First-principles data

Compound & System & Functional & Remark & Anharmonic wavenumber (Morse estimate) [cm-1] \\
\hline
α-cristobalite SiO2(101) with a single-silanol density of 4.9 nm⁻² & band of the O-H stretch of weakly hydrogen-bonded OH bonded to Si (the lower in wavenumber of 2 such; 2 modes per cell) at the reacting site before the step O-H* + HfCp2Me2 → O-Hf(C5H5)2Me* + CH4, cell area 1.6 nm² & r2SCAN+rVV10 & such values missed their lab check in r2SCAN+rVV10; rough for a hydrogen-bonded group & 3499 \\